According to DFT-PBEsol, Zr diffusion along the Σ3 (112)[1-10] symmetric tilt grain boundary in bcc Mo (remark: the same calculation in r2SCAN missed its lab check) has a segregation energy from its most stable site in bulk Mo (negative if bound) of -0.02 eV.